(2×1)-reconstructed Si(100) surface with each dimer capped by one OH and one H and all OH on the same side of the row, band of the antisymmetric Mo-O stretch of O bonded to Mo (one mode per cell) at the reacting site after the step O-H* + O-MoO2Cl* → (O)2MoO2* + HCl (earlier: MoO2Cl2 binds at O-H and loses Cl as HCl), cell covering 1.2 square nanometres by r²SCAN+rVV10 (remark: the product may have lower forms) => ω_harm 973 cm⁻¹, harmonic band position after H → D exchange 973 cm⁻¹
α-cristobalite SiO2(101) surface with 4.9 single silanol groups per nm², band of the antisymmetric Si-O stretch of O bonded to two Si (one mode per cell) at the reacting site before the step O-SiMe3* + AlMe2(OiPr) → O-AlMe(OiPr)* + SiMe4 (earlier: SiMe3(NMe2) binds at O-H and loses NMe2 as HNMe2), cell covering 1.6 square nanometres by r²SCAN+rVV10 (remark: such values missed their lab check in r2SCAN+rVV10) => ω_harm 1085 cm⁻¹, harmonic band position after H → D exchange 1085 cm⁻¹
amorphous InGaZnO4 with 6.9 OH/nm², band of the bend of OH bonded to two Zn (the lower in wavenumber of 2 such; one mode per cell) at the reacting site after the step O-H* + MoO2Cl2 → O-MoO2Cl* + HCl, cell covering 1.2 square nanometres by DFT-PBEsol (remark: such values missed their lab check in r2SCAN+rVV10; one small patch, and a learned potential made the glass; the product may have lower forms) => ω_harm 636 cm⁻¹
wurtzite gallium(III) nitride, Be_i, charge +2, C3v symmetry, local vibrational mode: the highest of 3, 2-fold degenerate by RPBE at r²SCAN's lattice => harmonic vibrational wavenumber 822 cm⁻¹
θ-Al2O3 [C2/m], Ga on Al's site next to interstitial H, charge +1, C1 symmetry, local vibrational mode: the 3rd highest of 3, a bend or wag of H across its bonds to O and O by RPBE at r²SCAN's lattice => harmonic vibrational frequency (100-site supercell, single k-point) 1394 cm⁻¹
pristine Ru(0001), band of the twist of CH2 bonded to three Ru (mixed with the antisymmetric Ru-C stretch of CH2 bonded to three Ru; one mode per cell) at the reacting site after the step Me* → CH2* + H* (earlier: Me is adsorbed alone), cell covering 1.0 square nanometres by DFT-PBEsol (remark: such values missed their lab check in r2SCAN+rVV10; the product may have lower forms) => ω_harm 428 cm⁻¹